DFT results

rev-vdW-DF2 run on VW2Si6 (space group I4/mmm), Ta substituting for V, 1 in 4 finished: DOS near EF (about ±0.4 eV) = 0.245 states/eV per atom
r²SCAN run on CuO (space group P4_2/mmc, no. 131), Sb_Cu defect, 1 in 16 (remark: doubtful: the cells may be in different spin or electronic states, so their differences needn't come from the stated change) finished: DOS near EF (about ±0.4 eV) = 0.587 states/eV per atom
r²SCAN run on Au4Ge3Sr2Zn (space group P-4m2, no. 115), v_Au^{×} defect (site 3 of 3), 30-atom cell finished: DOS near EF (about ±0.4 eV) = 0.380 states/eV per atom
HSE12s run on Zr6N5 (space group C2/m) finished: DOS near EF (about ±0.4 eV) = 0.328 states/eV per atom